Calculated properties

Compound  System  Method  Remark  Result
substitutional F at the O site in a-InGaZnO with In:Ga:Zn = 10:1:1  charge +1, as a fluoride ion, with F bonded to Ga at 2.02 Å, Zn at 2.13 Å, In at 2.22 Å  r²SCAN  a learned potential made the glass  highest harmonic frequency from a partial Hessian of the defect atoms only 384 cm^-1; net atomic charge of that F from Bader analysis -0.80 e
F on O's site in amorphous InGaZnO4 (cooled at 270 K/ps)  charge -1, as a fluoride ion, with two electrons trapped near it, with F bonded to Ga at 1.88 Å, Ga at 2.13 Å  r²SCAN  a learned potential made the glass  highest harmonic frequency from a partial Hessian of the defect atoms only 439 cm^-1; net atomic charge of that F from Bader analysis -0.81 e
N_O defect in a-Ga-Zn-O (Ga/Zn = 1/1)  charge -1, as a nitride ion, with N bonded to Ga at 1.81 Å, Ga at 1.83 Å, Ga at 1.83 Å  r²SCAN  a learned potential made the glass  highest harmonic frequency from a partial Hessian of the defect atoms only 858 cm^-1; net atomic charge of that N from Bader analysis -1.66 e
Cl_i defect in amorphous In-Ga-Zn oxide, cation ratio In:Ga:Zn = 5:1:6  charge -1, as a chloride ion, with Cl bonded to Zn at 2.45 Å, Zn at 2.53 Å, In at 2.63 Å, In at 2.75 Å  r²SCAN  a learned potential made the glass  highest harmonic frequency from a partial Hessian of the defect atoms only 258 cm^-1; net atomic charge of that Cl from Bader analysis -0.68 e
F_O defect in a-Ga-Zn-O (Ga/Zn = 5/1)  +1 charge state, F as fluoride coordinated to three Ga atoms at 1.95, 2.15 and 2.18 Å  r²SCAN  a learned potential made the glass  highest harmonic frequency from a partial Hessian of the defect atoms only 390 cm^-1; net atomic charge of that F from Bader analysis -0.79 e